Simulation summary

## HfZr2CN2 (I4/mmm), (100) surface plane, 9.7 Å film
HSE06 results
E_vac − EF: 2.8 eV

## strontium copper germanide SrCuGe (P213), (001) surface plane, 9.7 Å film
PBEsol results
E_vac − EF: 3.2 eV

## intermetallic LaSc2Al2 (P4/mbm), (100) surface plane, 4.3 Å film
r2SCAN+D3(BJ)-ATM+SOC results
E_vac − EF: 3.8 eV

## RuRh3 (P4/mmm), (110) surface, 3.8 Å film
r²SCAN results
E_vac − EF: 5.1 eV

## Ni4Au2Sn7 (C2/m), (100) surface, 19.7 Å film
vdW-DF3-opt1 results
E_vac − EF: 4.7 eV

## intermetallic HfIn2 (Cmmm), (010) surface plane, 6.7 Å film
r2SCAN+SOC results
E_vac − EF: 4.0 eV

## magnesium silver germanide Mg4Ag3Ge (R-3m), (11-20) surface plane, 4.7 Å film
r²SCAN results
E_vac − EF: 3.9 eV

## Ti4NbRu5 (P4/mmm), (110) surface, 8.7 Å film
r²SCAN results
E_vac − EF: 4.5 eV

## rhodium monoarsenide (RhAs), thin (100)-oriented layer, about 11 Å thick, with P for the outermost As
PBEsol results
E_vac − EF: 5.2 eV

## Sc3RhGaAl2Sn2, thin (010)-oriented layer, about 12 Å thick ({10-10} on the underlying hexagonal axes), with Mg for the outermost Sc
BEEF-vdW results
E_vac − EF: 4.1 eV

## Ni2PTe2 (P63/mmc), sheet, 1 layer
rVV10 results
remark: doubtful
E_vac − EF: 4.5 eV

## palladium platinum germanide Pd2PtGe2 (Cmc21), (010) surface plane, 20.4 Å film
vdW-DF-cx results
E_vac − EF: 4.5 eV

## intermetallic MgNi2Ga (P4/mmm), (110) surface plane, 4.1 Å film
HSE06 results
E_vac − EF: 4.2 eV

## intermetallic Sc3HfPd4 (R-3m), (11-20) surface plane, 9.3 Å film
mTASK results
E_vac − EF: 2.9 eV

## intermetallic Ag7Cu2 (C2/m), (100) surface plane, 8.6 Å film
HSE12s results
E_vac − EF: 4.0 eV

## intermetallic Fe3Pt2Pd, thin (101)-oriented layer, about 10 Å thick ({301} on the underlying tetragonal axes), with Ag for the outermost Pt
r²SCAN results
E_vac − EF: 4.3 eV